Formula & Symmetry & Theory & Result \\
\hline
LiBeAs & P4/nmm & PET-OMAD-S (machine-learned potential) & shear modulus (Hill average) 35.60 GPa; Young's modulus (Hill average) 87.48 GPa; elastic constant C11 142.2 GPa; elastic constant C12 18.67 GPa; elastic constant C13 18.53 GPa; elastic constant C33 95.57 GPa \\
CdMgSSe & P3m1 & LDA & calculated band gap 1.49 eV \\